r2SCAN run on Ge2SnSi3C6 (space group P1) finished: avg. distance from Sn to its 2 NNs = 2.166 angstrom
r2SCAN run on SnGeTa2O6 (space group C2) finished: avg. distance from Sn to its 2 NNs = 2.274 angstrom, avg. distance from Ge to its 2 NNs = 2.162 angstrom